With r2SCAN ΔSCF, we obtain for an In atom (neighbours O at 2.06, 2.11, 2.14, 2.26 and 2.38 Å; nearest metal In at 3.37 Å; 3.55 Å from the defect) at an O vacancy (charge +2; the missing O was bonded to 4 In; nearest metals In at 2.3 Å, In at 2.5 Å, In at 2.7 Å, In at 2.8 Å and Zn at 3.1 Å) in amorphous InZnO_x (In/Zn = 1/1) (remark: not checked against measurements; a learned potential made the glass; includes a lasting rearrangement of the glass; without the cell's charged background, about 0.2 eV higher per unit of positive charge) a core-level In 3d binding-energy shift (relative to its element's mean in the defect-free film) of 0.51 eV.

Calculations on an In atom (neighbours O at 2.06, 2.09, 2.09, 2.18, 2.40 and 2.53 Å; nearest metal Ga at 2.95 Å; 2.69 Å from the defect) at interstitial H (charge +1; as a hydroxyl; nearest metals Ga at 2.5 Å, In at 2.6 Å, Ga at 2.6 Å, In at 2.7 Å and In at 2.9 Å) in amorphous InGaO_x (In/Ga = 1/2) with LAK ΔSCF on r2SCAN geometries (remark: not checked against measurements; a learned potential made the glass; without the cell's charged background, about 0.2 eV higher per unit of positive charge) yield a core-level In 3d binding-energy shift (relative to its element's mean in the defect-free film) of 0.56 eV.

Calculations on an In atom (with a share of the trapped electrons; neighbours O at 2.08, 2.17, 2.23 and 2.39 Å; nearest metal In at 2.96 Å; 3.98 Å from the defect) at an O vacancy holding one H (charge -1; as H on metal; the missing O was bonded to 4 Zn; nearest metals Zn at 1.8 Å, Zn at 1.9 Å, Zn at 2.1 Å, Zn at 2.1 Å and Ga at 3.5 Å) in amorphous indium gallium zinc oxide with an atomic ratio of In:Ga:Zn = 5:1:6 with HSE06 ΔSCF on r2SCAN geometries (remark: not checked against measurements; a learned potential made the glass; it may ionize in a larger cell; metals trap two of the electrons, and in HSE06 such forms are almost never as stable as charge +1; without the cell's charged background, about 0.2 eV higher per unit of positive charge) yield a core-level In 3d binding-energy shift (relative to its element's mean in the defect-free film) of -1.07 eV.

With LAK ΔSCF on r2SCAN geometries, we obtain for the nearest metal to an H on metal at an O vacancy holding one H (charge -1; with two electrons trapped on metals) in amorphous indium gallium zinc oxide with an atomic ratio of In:Ga:Zn = 3:2:1 (remark: not checked against measurements; a learned potential made the glass; without the cell's charged background, about 0.2 eV higher per unit of positive charge; most sites may ionize in a larger cell; some sites include a lasting rearrangement of the glass; most sites are probably less stable than at charge +1) a core-level In 3d binding-energy shift (relative to its element's mean in the defect-free film, lowest of 12 sites where that is In) of -0.41 eV, a core-level In 3d binding-energy shift (relative to its element's mean in the defect-free film, highest of 12 sites where that is In) of 0.55 eV, a core-level In 3d binding-energy shift (relative to its element's mean in the defect-free film, mean over the 9 sites where it's bonded to 4 O and 1 H) of -0.09 eV, a core-level In 3d binding-energy shift (relative to its element's mean in the defect-free film, mean over the 3 sites where it's bonded to 5 O and 1 H) of -0.31 eV, a core-level Zn 2p binding-energy shift (relative to its element's mean in the defect-free film, mean over 4 sites where that is Zn) of -0.04 eV and a core-level Zn 2p binding-energy shift (relative to its element's mean in the defect-free film, lowest of 4 sites where that is Zn) of -0.43 eV.